Simulation summary

Crystal	Symmetry	Case	Method	Remark	Electron band mass [m_e]
InAl7As7P	Cm	at 8 GPa	PBEsol	doubtful	0.31